{"compound": "near-interface Si dangling bond with three Si back-bonds at HfO₂/Si(001)", "system": "0.7 Å into the Si from interface 2, the lower (001) face of Si against HfO2, total charge 0, reaction: among the atoms of Si-H + HCl, a step that breaks Si-H, O-H and Hf-Cl and forms Si-Cl, Hf-Cl, Hf-H and H-H", "method": "RPBE", "remark": "one path at one site in one model; not checked against measurements", "E_rel of the initial state (ref. charge-neutral passivated site alone and free HCl) [eV]": 0.58, "FS energy vs. lone neutral passivated center and HCl(g) [eV]": 0.41}